hexagonal La₂O₃ [#164], Si–vacancy complex (Si(La)–V(O)), charge +2, spin 1/2, on the O site with 6 La at a mean 2.73 Å, about Cs symmetry, nucleus: La with 6 O at 2.32 to 2.70 Å, 4.14 Å from the atom with the most spin, mean of 2 alike by DFT-HSE06 (remark: the isotropic part lacks core polarization) => isotropic HFCC for lanthanum-139 107 MHz, b(¹³⁹La) (A∥ = a_iso + 2b) 15.7 MHz